{"formula": "baddeleyite (ZrO₂)", "case": "vacancy–germanium complex (V_O–Ge_Zr)", "xc": "DFT-HSE06", "metastable E(+/2+) - E_VBM [eV]": 3.52, "metastable E_CBM - E(+/2+) [eV]": 1.69, "metastable E(0/+) - E_VBM [eV]": 2.59, "metastable E_CBM - E(0/+) [eV]": 2.62}
{"formula": "monoclinic HfO2", "sg": "P21/c", "case": "S on O's site next to Sr on Hf's site", "xc": "DFT-HSE06", "metastable E(−/0) - E_VBM [eV]": 2.97, "metastable E_CBM - E(−/0) [eV]": 2.71, "metastable E(2−/−) - E_VBM [eV]": 2.25, "metastable E_CBM - E(2−/−) [eV]": 3.44}